Computed values

Compound  Space group  Functional  E_g (r2SCAN+SOC) [eV]  experimental value
Zr2Pd2InSb  I-42d  r2SCAN with spin–orbit coupling  0.53  -
rock-salt LiI  -  r2SCAN with spin–orbit coupling  4.66  band gap = 6.1 eV (rock salt, mostly low-temperature values)